Computed values

compound, system, theory, remark, result
an O vacancy with added 2 H near the interface of GeO2 on Ge(001), 0.4 Å into the amorphous GeO2 from interface 1, TASK, one site in one model; a metastable level in HSE06; the same calculation in HSE06 missed its lab check, "E(+2/+1) − E_V, with E_V of Ge 0.30 eV"
interstitial H near the interface of SiO2 on Ge(001), "1.0 Å into the amorphous SiO2 from interface 2, bonded to 1 O at charge +1, bonded to 1 Ge at charge -1", HSE06, "one site in one model; a metastable level; its rebonding leaves an atom further out short of a bond; the H stays a proton, with its electrons on the stack's own atoms; its depth differs with its charge; this method missed its lab check", "E(0/-1) − E_V, with E_V of Ge 0.33 eV; CTL (0/-1) depth below the Ge CBM 0.34 eV; (0/-1) charge transition level above the a-SiO₂ VBM 4.06 eV; (0/-1) charge transition level below the CBM of amorphous SiO₂ 3.41 eV"